Computed values

dissociation of adsorbed C2H4 into 2 adsorbed CH2 on the Al/Co-terminated CoAl(110) surface by RPBE//rev-vdW-DF2 (remark: not checked against measurements) → reaction energy E_rxn, non-interacting separate adsorbates 0.71 eV
the reaction RhO(EtCp)* → Rh(EtCp)* + O* on Rh(211) by RPBE//rev-vdW-DF2 (remark: this method puts whole depositions too far uphill; a bond is so stretched that an adsorbate may be little more than its pieces) → reaction energy E_rxn, non-interacting separate adsorbates -0.19 eV
the reaction (CH3)2NNH2* → N(CH3)2* + NH2* on Ru(0001) by optB88-vdW//rev-vdW-DF2 (remark: not checked against measurements) → reaction energy E_rxn, non-interacting separate adsorbates -1.44 eV
amorphous SiO2 with 4.1 OH per nm², reaction O-H* + MoCl5 → O-MoCl4* + HCl at a full inhibitor layer of 1,3-diisopropylimidazol-2-ylidene (bound by IiPr + H* → C9H17N2*; 0.7 per nm²), 1.45 nm² cell by HSE06-D3(BJ)//r2SCAN+rVV10 (remark: not checked against measurements; one patch of a glass that a learned potential made; the slab has a lower form) → ΔE_rxn (separated reactants → adsorbed products) -1.45 eV, reaction energy including product desorption, relative to the separated reactants -0.86 eV
bare molybdenum(110), reaction toluidine → C7H8N* + H* (by C-H scission; toluidine = p-toluidine), supercell area of 1.12 nm² by RPBE//r2SCAN+rVV10 (remark: not checked against measurements) → reaction energy to the adsorbed products relative to the separated reactants (annealed surface) -1.63 eV
the reaction ZnF* + H* → Zn* + HF* on Ir(111) by r2SCAN+rVV10//rev-vdW-DF2 (remark: this method puts whole depositions too far uphill) → reaction energy E_rxn, non-interacting separate adsorbates 1.03 eV
reaction NH3* + I* → NH2* + HI* on Si-terminated ZrSi2(021) (axes c < a < b) by RPBE//rev-vdW-DF2 (remark: not checked against measurements) → reaction energy E_rxn, non-interacting separate adsorbates 0.92 eV
the reaction Zn(C2H5)(dmap)* → Zn(C2H5)* + dmap* on Cu(111), dmap: 1-dimethylamino-2-propoxide by optB88-vdW//rev-vdW-DF2 (remark: this method puts whole depositions too far uphill) → reaction energy E_rxn, non-interacting separate adsorbates -0.17 eV
IrCl(CO) dissociation into IrCl and CO on the Si-terminated (011) surface of IrSi (lattice axes b < a < c) by rev-vdW-DF2 (remark: this method puts whole depositions too far uphill) → reaction energy E_rxn, non-interacting separate adsorbates 0.60 eV
the reaction CH2NH2* → CH2* + NH2* on Si-terminated PtSi(011) (axes b < a < c) by rev-vdW-DF2 (remark: not checked against measurements) → reaction energy E_rxn, non-interacting separate adsorbates -0.38 eV
amorphous phase of GeSe2, reaction Se-Se + HF → Se-F + H-Se of one molecule with one Se-Se bond, site-averaged over 2 representative bonds by r2SCAN+rVV10 (remark: this method missed its lab check on reaction energies; a learned potential made the glass; many such bonds gave no path; at some sites the attacked bond doesn't fully break) → energy of the product minus that of the free molecule plus the empty glass 1.40 eV
mono-H-terminated Si(100)-(2×1) (one H bonded to each dimer atom), etch step F2(g) → F (on a further Si and a further Si) + F (on the site's own Si), with the surface's Si-Si and Si-Ge parted (the first reaction of F2 near the Si-Ge back bond of (*Ge)2(*GeH)SiH; Ge in place of three of the site's Si neighbours), cell area 1.18 nm² by r2SCAN+rVV10 (remark: not checked against measurements) → reaction energy from the separated reactants to the product -5.80 eV
the reaction C2H6* → 2 CH3* on Si-terminated tetragonal WSi2(112) by optB88-vdW//rev-vdW-DF2 (remark: not checked against measurements) → reaction energy E_rxn, non-interacting separate adsorbates -1.35 eV
*Al(CH3)2F → *Al(CH3)2 + *F on Al3Ti(110) (Al-terminated) by RPBE//rev-vdW-DF2 (remark: this method puts whole depositions too far uphill) → reaction energy E_rxn, non-interacting separate adsorbates 0.33 eV
CH3N(C)CH2CH(CH3)O(a) → CH3N(C)CH2CH(CH2)O(a) + H(a) on the Ni(111) facet by optB88-vdW//rev-vdW-DF2 (remark: not checked against measurements) → reaction energy E_rxn, non-interacting separate adsorbates 0.65 eV
TiN(111) + 1 ML O (next-layer N sites) + 1/3 ML H (on O), reaction O-H* + HfCp2Cl2 → O-Hf(C5H5)2Cl* + HCl (HfCp2Cl2 = dichlorobis(cyclopentadienyl)hafnium), supercell area of 0.93 nm² by optB88-vdW//r2SCAN+rVV10 (remark: not checked against measurements) → ΔE_rxn (separated reactants → adsorbed products) -0.08 eV, reaction energy including product desorption, relative to the separated reactants 0.42 eV, reaction energy for desorption of the gaseous product 0.49 eV